Calculated properties

Within HSE06+D3(BJ), nitrogen (N) in P1̄, no. 2 (-1.5% uniaxial strain along [010]) is found to have a CBM effective mass of 1.21 m_0.
C5H3I2N in Fmm2 (-0.75% uniaxial strain along [100]) was studied in r2SCAN+D3(BJ), where its CBM effective mass equals 0.87 m_0.
Within DFT-LDA, Cl6 Mg2 Pb1 in P3̄1m, no. 162 is found to have a CBM effective mass of 0.83 m_0.
Within optB88-vdW, gamma-gallium selenide (+0.5% uniaxial strain along [11-20]) is found to have a CBM effective mass of 0.12 m_0. Experiment gives unstrained GaSe (phase not stated) an electron mass of 0.5 m_e (in the basal plane).
MgSn5O6 in P4mm was studied in r2SCAN+rVV10, where its CBM effective mass equals 0.37 m_0.
Within r2SCAN+rVV10, N2 Nb1 O4 Sr2 Ta1 in P4cc, no. 103 (at 2.5 GPa) is found to have a CBM effective mass of 0.56 m_0.
Hg1 Pb1 S2 in P2₁/m, no. 11 was studied in HLE16, where its CBM effective mass equals 0.25 m_0.
Within DFT-LDA, KGaTe2 in Cccm is found to have a CBM effective mass of 0.98 m_0.
Within HSE, S7 Se1 Sn3 Ti1 in R3m, no. 160 (+2% uniaxial strain along [0001], other dimensions held) is found to have a CBM effective mass of 0.51 m_0.
Within HSE06+D3, C₂H₇NS in Cc, no. 9 (at 3 GPa) (remark: doubtful: two programs disagree under rVV10) is found to have a CBM effective mass of 1.34 m_0.
Within HSE, Al2 Ba1 O6 Zr1 in R32, no. 155 (on the lattice of BaAl2TiO6) is found to have a CBM effective mass of 1.51 m_0.
Within r2SCAN+SOC, pyrochlore lanthanum zirconate is found to have a CBM effective mass of 1.09 m_0.
Within MGGAC, orthorhombic iodine is found to have a CBM effective mass of 2.65 m_0.
Within rVV10, C₁₀H₆Br₆N₂O₂ in P1̄, no. 2 is found to have a CBM effective mass of 1.71 m_0.
Ba2 Bi2 O5 in P2₁/c, no. 14 was studied in r²SCAN, where its CBM effective mass equals 0.59 m_0.
ZnHF in Pmn21 was studied in LAK, where its CBM effective mass equals 0.36 m_0.
Li1 O2 Y1 in P4/nmm, no. 129 was studied in TPSS, where its CBM effective mass equals 0.55 m_0.
Within r²SCAN, Sn2SeTe in Pmn21 (+2.4% uniaxial strain along [100], other dimensions held) is found to have a CBM effective mass of 0.23 m_0.
strontium pyrotantalate (Sr₂Ta₂O₇) in Cmc2₁, no. 36 was studied in DFT-LDA, where its CBM effective mass equals 0.66 m_0.
Within BEEF-vdW, Br1 Cs1 F2 in P6₃/mmc, no. 194 is found to have a CBM effective mass of 1.25 m_0.
Au3BrI2 in Imm2 was studied in HSEsol, where its CBM effective mass equals 0.21 m_0.
C₁₈H₈B₂N₄O₄ in P1̄, no. 2 (at 1 GPa) was studied in HSEsol (remark: doubtful), where its CBM effective mass equals 2.13 m_0.
Within HSE, In2 Se6 Zn3 in R3, no. 146 (+1.5% uniaxial strain along [11-20]) is found to have a CBM effective mass of 0.15 m_0.
Within DFT-LDA, dibarium trisilicate (Ba₂Si₃O₈) in P2₁, no. 4 (+1.5% biaxial strain in the (001) plane) is found to have a CBM effective mass of 0.46 m_0.